DFT results

r2SCAN ΔSCF on r2SCAN+rVV10 geometries predicts that a Ta atom (in Cl4Ta; bonded to 4 Cl, and to N of the surface) of the adsorbed product of the step TaCl5 → TaCl4* + Cl* on bare TiN(100) surface (coverage 0.86 per nm²) (remark: its lab check passed, but had no case like this; its calibration, in a metal, may not carry over; the product may have lower forms; less sure for a transition metal in a compound) has a core-level Ta 4f7/2 binding energy (from the Fermi level, calibrated to one measured line) of 23.90 eV.